rutile GeO2 (P42/mnm), F on O's site next to N on O's site
functional: HSE
remark: F_O–N_O(+6) may not be converged; the host may rearrange around F_O–N_O(+6)
metastable (6+/5+) charge transition level above the VBM: 0.06 eV
metastable (6+/5+) charge transition level below the CBM: 3.68 eV

alpha-Al2O3 (R-3c), C on O's site next to interstitial Cu
functional: r²SCAN
remark: the host may rearrange around C_O–Cu_i(-3); a level of C_O–Cu_i may be missing
metastable (2−/3−) charge transition level above the VBM: 6.61 eV